crystal & space group & functional & remark & effective mass of electrons [m0] \\
\hline
Al2SiSe & I-42d & DFT (LDA) & - & 0.34 \\
BiNa5F8 & C2/m & SOGGA11 & doubtful & 1.13 \\
Cd8S6SeTe & R3m & DFT-HSE06 & - & 0.14 \\
Al2InP2As & I-4m2 & MS2 & doubtful & 0.34 \\
InAlPSb & P2221 & revTPSS & - & 0.10 \\
ZrMg2S4 & C2/m & r²SCAN+D3(BJ)-ATM & doubtful & 0.78 \\
Lu2AlGaN4 & C2/m & DFT-PBEsol & doubtful & 0.33 \\
Ba2BiNbO6 & C2/m & TASK & doubtful & 0.57 \\
Ba3OS2 & P-3m1 & OFR2 & - & 0.46 \\
Hg3As2Cl2 & P-1 & rVV10 & - & 0.26 \\
IrPbLiH6 & F-43m & DFT-PBEsol & - & 0.46 \\
Co4V4Si3Ge & P-43m & DFT-r2SCAN & - & 0.41 \\